1. orthorhombic Ni$_3$AsS(110) in Pmc2$_1$, 9.5 Å film: optB88-vdW work function 4.85 eV
2. zinc-blende ZnS in F-43m, Pt substituting for Zn, 1 in 16: HSE06 (remark: doubtful: it includes the strain energy of another functional's geometry) substitution energy 3.34 eV
3. GdB$_2$ (gadolinium diboride), (11-20) film, about 8 Å thick: HISS work function 2.87 eV
4. rutile-type iridium dioxide: PBEsol density of states within about 0.4 eV of the Fermi level 0.462 states/eV per atom, shear modulus (Hill average) 104.5 GPa, Young's modulus (Hill average) 280.8 GPa, elastic constant C11 334.3 GPa, elastic constant C12 280.5 GPa, elastic constant C13 217.4 GPa
5. rhombohedral Mg$_2$Zn$_3$S$_4$Te(11$\bar{2}$0) in R3m, 3.9 Å film: HSE12+SOC electron affinity 2.92 eV
6. orthorhombic PtGeTe(010) in Pca2$_1$, 18.9 Å film: HSE06 electron affinity 4.96 eV
7. orthorhombic GaTaO$_4$ (gallium tantalate) in Pna2$_1$, (100) surface plane, 8.4 Å film: PBEsol surface energy 1.10 J/m2
8. triclinic HMnCl$_3$ in P$\bar{1}$, sheet, 2 layers: r2SCAN+rVV10 (remark: not the ground state) largest spin moment on one atom 4.543 μB
9. cubic aluminum nitride in F$\bar{4}$3m, Ag substitutional on Al (AgAl), 1 in 27: PBEsol net spin moment of the cell 2 μB, largest spin moment on one atom 0.397 μB
10. NiAs-type barium monoxide(10$\bar{1}$0), 6.5 Å film: HSE06 mean distance to the nearest neighbour 2.616 Å, distance between the film's outermost nuclei 4.936 Å, shortest distance between two atoms 2.582 Å
11. MnCo3Se4 in P-43m, neutral Se-on-Co antisite, 32-atom cell, from the pure elements: r2SCAN formation energy 0.92 eV
12. TiMo$_4$S$_8$Se$_2$, neutral antisite Se on the Mo sublattice (SeMo) (site 3 of 4) in a sheet, 30-atom cell: HSE06 calculated widest gap near the Fermi level 0.562 eV, calculated gap between filled and empty levels 0.065 eV
13. monoclinic ZrS$_2$ (zirconium(IV) sulfide) in P2$_1$/m, (100) surface plane, 19.2 Å film: EV93 calculated band gap 1.40 eV [measured: bulk ZrS2 (P-3m1): band gap = 1.82 eV]
14. PtS in P42/m, Cr substituting for Pt (site 3 of 3), 1 in 16: GAM net spin moment of the cell 4.001 μB, largest spin moment on one atom 3.724 μB
15. orthorhombic FeW$_7$B$_4$ in Amm2, far pair: r2SCAN density of states within about 0.4 eV of the Fermi level 0.487 states/eV per atom, spin polarisation near the Fermi level -4.42 %, net spin moment of the cell 4.935 μB, largest spin moment on one atom 2.493 μB
16. cubic Fe$_2$Al$_3$Si in Fd$\bar{3}$m, Ge substitutional on Al (GeAl), 1 in 12: optB86b-vdW density of states within about 0.4 eV of the Fermi level 0.577 states/eV per atom
17. Fe3Si4 in C2/m: HSE06 density of states within about 0.2 eV of the Fermi level 0.199 states/eV per atom, spin polarisation near the Fermi level 22.85 %, largest spin moment on one atom 2.383 μB
18. tetragonal Sc$_2$Rh$_5$GaB$_2$ in P4/mbm, neutral antisite B on the Ga sublattice (BGa), 40-atom cell, from the pure elements: SevenNet-l3i5 (machine-learned potential) formation energy 2.02 eV
19. ZrMnGa5 in P4/mmm: PBEsol density of states within about 0.4 eV of the Fermi level 0.529 states/eV per atom, spin polarisation near the Fermi level -29.50 %, largest spin moment on one atom 1.066 μB
20. monoclinic CsRbPuO$_2$Br$_4$ in Cm: r2SCAN largest spin moment on one atom 2.315 μB
21. rhombohedral Au$_3$Al$_2$ in R$\bar{3}$m: r2SCAN formation energy -0.26 eV/atom
22. tetragonal MnRh$_5$In$_4$(110) in P4/mmm, 6.7 Å film: PBEsol work function 4.67 eV
23. NiSeO3 in Pnma, neutral O vacancy (3-fold site), 40-atom cell: r2SCAN (remark: not the ground state) net spin moment of the cell 16 μB, largest spin moment on one atom 1.707 μB
24. orthorhombic BaCoO$_3$ (barium cobaltite) in Cmcm, (010) surface plane, 9.6 Å film: r2SCAN+rVV10 ionization potential 3.84 eV
25. VFePt2 in Pmmn, (100) surface, 6.4 Å film: r2SCAN (remark: doubtful) density of states within about 0.2 eV of the Fermi level 0.800 states/eV per atom, spin polarisation near the Fermi level -44.17 %, largest spin moment on one atom 3.183 μB
26. orthorhombic MgCu$_2$SiS$_2$Se$_2$(110) in Fmm2, 8.3 Å film: N12-SX calculated smallest direct gap 1.902 eV
27. CsAg3Se2 in C2/m, neutral Ag vacancy (next to 7 Ag and 3 Se), 36-atom cell, from the pure elements: r2SCAN-L (remark: doubtful: it includes the strain energy of another functional's geometry) formation energy 0.66 eV
28. LiLuTe2 in P-3m1, (11-20) surface, 6.3 Å film: r2SCAN+D3(BJ)-ATM calculated smallest direct gap 1.685 eV
29. tetragonal SnPbTi$_2$O$_6$ in I4mm: WC calculated band gap 1.06 eV
30. monoclinic KSb in P2$_1$/c, Sr substitutional on K (SrK) (next to 2 K and 7 Sb), 1 in 16: PBEsol lattice constant a 7.023 Å, lattice constant b 6.982 Å, lattice constant c 13.19 Å, mean distance from the doped site to its 9 nearest neighbours 3.658 Å, change in volume per atom -1.044 %
31. orthorhombic Sc$_2$Pt$_5$Zn(100) in Pbam, 5.6 Å film: PBEsol surface energy 2.15 J/m2
32. BaMgLa2O5 in Immm, Sr substituting for Ba, 1 in 5: MS1 calculated widest gap near the Fermi level 3.344 eV, calculated gap between filled and empty levels 3.344 eV